DFT results

| crystal | case | functional | remark | stable charge across the gap of Si0.75Ge0.25 [e] |
|---|---|---|---|---|
| SiO2 layer on Si0.75Ge0.25(001) strained to match silicon in-plane | Si dangling bond (backed by two Si and one Ge, a model of the Pb1 centre) with added NH2 near the interface, 1.0 Å into the Si0.75Ge0.25 from interface 1 | HSE06 hybrid DFT | one site in one model; shallow levels aren't counted; a lower structure may be missing; the passivant also bonds to other atoms; its depth differs with its charge | 0.00 |